[r2SCAN+rVV10] trigonal Sn2Ge2Sb5 in P-3m1, no. 164: density = 6.49 g/cm³, decomposition energy (negative if stable) = 41 meV atom⁻¹, E_coh = 3.19 eV/atom, density of states at the Fermi energy = 0.34 per eV per atom
[DFT (r2SCAN)] rhombohedral Li11Ni13O32 in R32, no. 155: density = 4.43 g/cm³, decomposition energy (negative if stable) = 23 meV atom⁻¹, E_coh = 4.37 eV/atom, density of states at the Fermi energy = 0.18 per eV per atom
[DFT-PBEsol] rhombohedral Sc3Nb4FeC8 in R-3m, no. 166: density = 6.22 g/cm³, decomposition energy (negative if stable) = 163 meV atom⁻¹, density of states at the Fermi energy = 0.30 per eV per atom
[DFT-PBEsol] tetragonal NaSr5Ti4V2N12 in P4mm, no. 99: density = 4.62 g/cm³, decomposition energy (negative if stable) = 52 meV atom⁻¹, density of states at the Fermi energy = 0.10 per eV per atom
[DFT (r2SCAN)] triclinic Ba3MoS6 in P1, no. 1: density = 3.93 g/cm³, decomposition energy (negative if stable) = 60 meV atom⁻¹, E_coh = 4.65 eV/atom
[DFT (r2SCAN)] GeRu2O6 in Pbcn: density = 6.83 g/cm³, decomposition energy (negative if stable) = 75 meV atom⁻¹, E_coh = 5.05 eV/atom
[r2SCAN+U] monoclinic LuCuO3 in P2_1/c, no. 14: density = 8.02 g/cm³
[DFT (r2SCAN)] θ-Al2O3 in C2/m: density = 3.62 g/cm³, E_coh = 6.43 eV/atom [expt.: density = 3.56 g/cm³ (θ, monoclinic); Al2O3 (phase not stated): cohesive energy = 3076 kJ/mol (298 K, standard enthalpy of atomisation)]
[DFT (r2SCAN)] orthorhombic Sc3B in Pmmm, no. 47: density = 3.12 g/cm³, decomposition energy (negative if stable) = 87 meV atom⁻¹, E_coh = 4.82 eV/atom, density of states at the Fermi energy = 0.83 per eV per atom
[DFT (r2SCAN)] orthorhombic BeCN2 in Pca2_1, no. 29: density = 2.65 g/cm³, decomposition energy (negative if stable) = 38 meV atom⁻¹, E_coh = 5.81 eV/atom
[r2SCAN+U] triclinic BaLaMnF7 in P-1, no. 2: density = 5.17 g/cm³, decomposition energy (negative if stable) = 15 meV atom⁻¹
[DFT (r2SCAN)] orthorhombic Ta3Pt4C in Cmcm, no. 63: density = 18.54 g/cm³, decomposition energy (negative if stable) = 78 meV atom⁻¹, E_coh = 7.48 eV/atom, density of states at the Fermi energy = 0.38 per eV per atom
[DFT (r2SCAN)] cubic ScHfMnBe in F-43m, no. 216: density = 6.98 g/cm³, decomposition energy (negative if stable) = 210 meV atom⁻¹, E_coh = 4.29 eV/atom, density of states at the Fermi energy = 0.87 per eV per atom
[r2SCAN+U] monoclinic CaV5O7 in P2_1, no. 4: density = 5.00 g/cm³, decomposition energy (negative if stable) = 17 meV atom⁻¹
[DFT (r2SCAN)] tetragonal Sc29Ta8Ag38Al5 in I-42m, no. 121: density = 7.61 g/cm³, decomposition energy (negative if stable) = 58 meV atom⁻¹, E_coh = 4.07 eV/atom, density of states at the Fermi energy = 0.66 per eV per atom
[r2SCAN+D4] hexagonal Hf2SeBr2 in P6_3/mmc, no. 194: density = 8.77 g/cm³, decomposition energy (negative if stable) = 23 meV atom⁻¹, density of states at the Fermi energy = 0.03 per eV per atom
[DFT (r2SCAN)] monoclinic HfSi2N4 in C2/c, no. 15: density = 6.23 g/cm³, decomposition energy (negative if stable) = 77 meV atom⁻¹, E_coh = 6.38 eV/atom
[r2SCAN+U] cubic Cu2O in Pn-3m, no. 224: density = 6.21 g/cm³ [expt.: density = 6 g/cm³ (cubic)]
[r2SCAN+U+rVV10] orthorhombic BaMnSc2S5 in Cmcm, no. 63: density = 3.77 g/cm³, decomposition energy (negative if stable) = 24 meV atom⁻¹
[DFT (r2SCAN)] tetragonal Sc4SiS3 in I4/mmm, no. 139: density = 3.42 g/cm³, decomposition energy (negative if stable) = -5 meV atom⁻¹, density of states at the Fermi energy = 0.37 per eV per atom
[DFT (r2SCAN)] monoclinic LaMnFeCrN4 in P2_1/c, no. 14: density = 6.06 g/cm³, decomposition energy (negative if stable) = 67 meV atom⁻¹, E_coh = 5.11 eV/atom, density of states at the Fermi energy = 0.10 per eV per atom
[r2SCAN+rVV10] ZrMo2O7 in P21/c, no spin: density = 5.68 g/cm³, E_coh = 6.32 eV/atom, density of states at the Fermi energy = 0.246 per eV per atom
[DFT (r2SCAN)] triclinic SbAsS3 in P-1, no. 2: density = 3.31 g/cm³, decomposition energy (negative if stable) = 24 meV atom⁻¹, E_coh = 3.07 eV/atom [expt.: SbAsS3 (getchellite, P21/c): density = 4.01 g/cm³ (X-ray density from cell)]
[hybrid DFT (HSE06)] hexagonal VO in P6_3/mmc, no. 194: density = 5.57 g/cm³ [expt.: VO (rock salt, Fm-3m): density = 5.55 g/cm³ (298.15 K, highly defective lattice, about 15% below X-ray density, pyknometry)]
[DFT (r2SCAN)] Ti2FeCoSi in Cm: density = 6.01 g/cm³, decomposition energy (negative if stable) = 65 meV atom⁻¹, E_coh = 5.20 eV/atom, density of states at the Fermi energy = 0.63 per eV per atom
[DFT (r2SCAN)] monoclinic Rb3MgInSn3 in P2_1/m, no. 11, no spin: density = 3.65 g/cm³, E_coh = 2.31 eV/atom
[r2SCAN+rVV10] cubic Pm3TlN in Pm-3m, no. 221: density = 8.93 g/cm³, density of states at the Fermi energy = 0.345 per eV per atom
[DFT (r2SCAN)] tetragonal Ba2Sr2MnFeTa2O12 in P-4m2, no. 115: density = 7.11 g/cm³, decomposition energy (negative if stable) = 22 meV atom⁻¹, E_coh = 6.24 eV/atom
[r2SCAN+U] Lu2NiO5 in P21/c: density = 9.41 g/cm³, decomposition energy (negative if stable) = 104 meV atom⁻¹
[r2SCAN+rVV10] trigonal IrO2(NO2)(NO3) in P312, no. 149: density = 4.46 g/cm³, decomposition energy (negative if stable) = 140 meV atom⁻¹, E_coh = 4.02 eV/atom, density of states at the Fermi energy = 0.27 per eV per atom
[DFT (r2SCAN)] Mn2As in P4/nmm: density = 6.52 g/cm³, decomposition energy (negative if stable) = -3 meV atom⁻¹, E_coh = 3.47 eV/atom, density of states at the Fermi energy = 0.42 per eV per atom
[DFT (r2SCAN)] CaMg5Ni2O8 in I4/mmm: density = 4.34 g/cm³, E_coh = 5.17 eV/atom